{"formula": "cyclo-CCHCHCH(O)CHCH adsorbed on Mo(110)", "xc": "rev-vdW-DF2", "Bader charge on the adsorbate (net) [e]": -1.94, "ΔΦ upon adsorption (1 adsorbate per 1.12 nm²) [eV]": -0.50, "highest harmonic wavenumber of the adsorbate [1/cm]": 3043}
{"formula": "SiHN(C(CH₃)(NCH₃))(CH₃) on a (101̄5)-oriented Ru surface", "xc": "rev-vdW-DF2", "remark": "some starts fell apart, so it may be short-lived", "Bader charge on the adsorbate (net) [e]": -0.22, "ΔΦ upon adsorption (1 adsorbate per 1.35 nm²) [eV]": -0.74, "highest harmonic wavenumber of the adsorbate [1/cm]": 3032}
{"formula": "H₂O on α-quartz SiO₂(0001) with a surface F density of 9.7 nm⁻²", "case": "molecularly adsorbed at 0.70 per nm²", "xc": "r2SCAN+rVV10", "Bader charge on the adsorbate (net, positive for electron loss) [e]": 0.02, "vacuum energy level shift on adsorption [eV]": -0.42}
{"formula": "CH₃NCH* on Ir(111)", "xc": "rev-vdW-DF2", "Bader charge on the adsorbate (net) [e]": -0.12, "ΔΦ upon adsorption (1 adsorbate per 1.03 nm²) [eV]": -0.97, "highest harmonic wavenumber of the adsorbate [1/cm]": 3014}
{"formula": "Rh(cyclo[CCHCHCHCH]) adsorbed on Rh(211)", "xc": "rev-vdW-DF2", "Bader charge on the adsorbate (net) [e]": -0.23, "ΔΦ upon adsorption (1 adsorbate per 1.07 nm²) [eV]": -0.56, "highest harmonic wavenumber of the adsorbate [1/cm]": 3107}